Computed values

Q: What does GGA-PBE give for CaMnO2 (space group C2/m) (-0.8% (001) biaxial strain)?
A: The lattice parameter a is 5.660 Å, the cell parameter along the b axis is 3.276 Å, the lattice parameter c is 5.659 Å, the mass density is 4.272 g/cm3, the average nearest-neighbor distance ⟨dNN⟩ is 2.286 Å and the smallest first-neighbour distance of manganese is 2.264 Å.

Q: What does GGA-PBEsol give for Co2GeSi (space group P21)?
A: The lattice parameter a is 4.481 Å, the cell parameter along the b axis is 4.474 Å, the lattice parameter c is 8.958 Å, the mass density is 8.085 g/cm3, the average nearest-neighbor distance ⟨dNN⟩ is 2.319 Å and the angle β between the conventional lattice vectors a and c is 90.13 deg.